{"compound": "CaCo2SiGe", "space_group": "I4mm", "method": "SevenNet-l3i5 (machine-learned potential)", "remark": "without LO-TO splitting", "ω_max(Γ) [cm-1]": 356}
{"compound": "CuAgTe4O10", "space_group": "P-1", "method": "HSE06+D3(BJ)", "me* [mₑ]": 1.14}
{"compound": "Zr4TiNbN6", "space_group": "P3m1", "method": "SevenNet-0 (machine-learned potential)", "remark": "without LO-TO splitting", "ω_max(Γ) [cm-1]": 528}
{"compound": "ZrNb3CN3", "space_group": "Amm2", "method": "HSE", "calculated band gap Eg [eV]": 0.0}